Simulation summary

transition-state theory on r2SCAN+rVV10 predicts that the reaction Ru(tmm)(CO)3 → Ru(tmm)(CO)2* + CO (Ru(tmm)(CO)3 = tricarbonyl(trimethylenemethane)ruthenium) on amorphous HfO2 with 6.7 F per nm² (1.19 nm² cell, gas at 10 Pa) (remark: this method missed its lab check on sticking probabilities; one patch of a glass that a learned potential made; the slab has a lower form) has an Arrhenius Ea of the reaction from the adsorbed state at 250 °C of 1.69 eV, a log10 of the attempt frequency for reaction from the adsorbed state in s⁻¹ at 250 °C of 12.8, a log10 of the rate constant from the adsorbed state in s⁻¹ at 250 °C of -3.5, a decadic logarithm of the reverse reaction rate constant, k in s⁻¹, at 250 °C of 11.7 and a log10 of the reaction probability per impingement at T = 250 °C of -11.9.

optB88-vdW//r2SCAN+rVV10 predicts that the reaction Mo(CO)6 → Mo(CO)5* + CO* at a full inhibitor layer of thiophene (bound by thiophene → C4H3S* + ½ H2; 3.9 per nm²) on clean (100) surface of TiN (1.78 nm² surface unit cell) (remark: not checked against measurements; from a constrained structure, not a true saddle; its electronic state is in doubt; the inhibitors move aside, over an unknown barrier) has an activation barrier from the adsorbed state of 2.73 eV.